DFT results

Within DFT-r2SCAN, ZnPd7Sb2Te2 [I4/mmm, #139] is found to have a lightness (L*) of 84, a CIELAB a* (+ red, − green) of 3, a yellowness (b*) of 4 and a colour coordinate C* (CIELAB) of 5.
RhPtSe4 [P2/m, #10] was studied in r²SCAN+rVV10, where its electric field gradient Vzz at Rh equals 3.60 ×10²¹ V/m² and its asymmetry parameter of the electric field gradient at Rh equals 0.27.
Zn4CuIr3 [I4/mmm, #139] was studied in DFT-r2SCAN (remark: metallic, and in good metals electrons carry most of the heat), where its bulk/shear modulus ratio equals 2.68, its speed of longitudinal sound waves equals 4.65 km s⁻¹, its transverse wave speed cT equals 2.32 km s⁻¹, its mean acoustic wave velocity equals 2.61 km s⁻¹, its Debye temperature equals 327 K and its minimum lattice thermal conductivity equals 0.92 W m⁻¹ K⁻¹.
Within DFT-r2SCAN, SnAlCu6 [P-6m2, #187] is found to have an avg. Bader charge (Cu) of -0.27 e, an avg. Bader charge (Al) of 1.32 e and an avg. Bader charge (Sn) of 0.30 e.